Computed values

Task: estimate the r²SCAN+rVV10 result for a surface Ru atom (bonded to 9 Ru, and to Al of the adsorbate; level with the adsorbate-free surface's top heavy atom; one of 3 alike) beside reacted AlMe3 (split into CH3Al (on Ru) and 2 × CH3 (on Ru)) on uncovered (0001) face of ruthenium (coverage 0.99 per nm²) (remark: other products may be lower).
Answer: minimum Ru–Ru bond length 2.59 Å, longest Ru–Ru bond length 2.75 Å and Ru–Al bond length to the adsorbate 2.51 Å